Calculated properties

Formula & System & Functional & Remark & Result \\
\hline
the gas-phase reaction HN(CH3)2 + cyclo[OSiH2OSiH2OSiH2] → CH3N(CH3)SiH2OSiH2OSiH2OH & second reactant: a molecular model of a siloxane ring of three Si; surface modeled: silica & r2SCAN-D4//ωB97X-D3(BJ) & not checked against measurements & reaction enthalpy at 298 K 9.4 kJ/mol \\
gas-phase reaction Mo((CH3)3CN)2(N(CH3)2)2 → Mo((CH3)3CN)2(CH3NCH2) + HN(CH3)2 & - & ωB97M-V//PBE0-D3(BJ) & not checked against measurements & reaction enthalpy at 298 K 210.8 kJ/mol \\
gas-phase reaction Sc(MeCp)3 → Sc(MeCp)2 + MeCp & - & ωB97M(2)//PBE0-D3(BJ) & not checked against measurements & reaction enthalpy at 298 K 313.2 kJ/mol \\
gas-phase reaction Pd(acac)2 + H2 → PdH(acac) + Hacac & acac: acetylacetonato & ωB97M-V//PBE0-D3(BJ) & not checked against measurements & reaction enthalpy at 298 K 137.8 kJ/mol; Gibbs energy of reaction at 298 K and 1 bar 108 kJ/mol; Gibbs energy of reaction at 500 K and 1 bar 86 kJ/mol; Gibbs energy of reaction at 700 K and 1 bar 66 kJ/mol \\
gas-phase reaction Cu(acac)2 + H2O → Cu(OH)(acac) + Hacac & acac: acetylacetonato & ωB97M-V//PBE0-D3(BJ) & not checked against measurements & reaction enthalpy at 298 K 103.5 kJ/mol; Gibbs energy of reaction at 298 K and 1 bar 86 kJ/mol; Gibbs energy of reaction at 500 K and 1 bar 73 kJ/mol; Gibbs energy of reaction at 700 K and 1 bar 60 kJ/mol \\
the gas-phase reaction Al(NMe2)3 + H2O → Al(NMe2)2(OH) + HNMe2 & - & ωB97M(2)//PBE0-D3(BJ) & not checked against measurements & reaction enthalpy at 298 K -48.2 kJ/mol \\
gas-phase abstraction TiCpCl3 + CH3 → TiCpCl2 + CH3Cl & - & ωB97M-V//ωB97X-D3(BJ) & this method missed its lab check on transition metals' reaction enthalpies & reaction enthalpy at 298 K -29.5 kJ/mol; Gibbs energy of reaction at 100 °C and 1 bar -32.7 kJ/mol; Gibbs energy of reaction at 200 °C and 1 bar -32.9 kJ/mol; Gibbs energy of reaction at 300 °C and 1 bar -32.7 kJ/mol; Gibbs energy of reaction at 400 °C and 1 bar -32.3 kJ/mol \\
gas-phase reaction Hacac → CH3C(OH)CHCO + CH3 & Hacac: acetylacetone (enol) & r2SCAN-D4//PBE0-D3(BJ) & - & reaction enthalpy at 298 K 349.2 kJ/mol \\